Simulation summary

formula & case & method & remark & result \\
\hline
interstitial B near the interface of Si4O5N2 on Si(001) & 0.5 Å into the amorphous Si4O5N2 from interface 2, bonded to 1 O + 2 Si at charge +1, bonded to 1 N + 1 O + 1 Si at charge -1 & HSE06 hybrid DFT & one site in one model; one charge is only metastable; its depth differs with its charge; this method missed its lab check; includes rebonding & vertical level above valence band of Si (charge 0 to +1) 0.32 eV; relaxation energy after the vertical transition (charge 0 to +1) 0.94 eV; mass-weighted displacement ΔQ between the charge states (+1/0) 12.8 amu^½ Å \\
Q³ α-cristobalite SiO₂(101) surface (4.9 SiOH nm⁻²) & band of the bend of OH bonded to Si (mixed with the Si-O stretch of OH bonded to Si; the 2nd highest in wavenumber of 3 such; one mode per cell) at the reacting site after the step O-H* + SiPh(OMe)3 → O-SiPh(OMe)2* + MeOH, cell area 1.6 nm² & rev-vdW-DF2 & not checked against measurements; the product may have lower forms & infrared intensity (per cell, field normal to the surface) 110 km/mol \\
aqueous cleavage of the Ge-O bond of Ge(GeH3)3-OGeH3 (a cluster model of germanium's native oxide) by HF with H3O⁺ & associative mechanism, 3 additional explicit waters, preformed etchant complex at 1 mol/L & r2SCAN-D4/SMD//B3LYP-D4 & this method missed its lab check; a structure keeps a stray imaginary mode & Gibbs energy of the reactant complex relative to the separated reactants (25 °C) 6.2 kJ/mol \\
Cr at the coincidence boundary between Ru (0001) and WC-prototype TaN (0001) terminated by Ta & solute coverage 1 atom per 1.01 nm², 16:13 coincidence cell, 13.9° rotation, TaN strained 2.2% and 2.2% & DFT (PBEsol) & the same calculation in r2SCAN missed its lab check; an idealized interface, with no sites tried inside the TaN; the conductor would break within itself first & Rice-Wang change in the work of separation per solute atom (negative if embrittling) (solute on the Ru fracture surface) -0.36 eV \\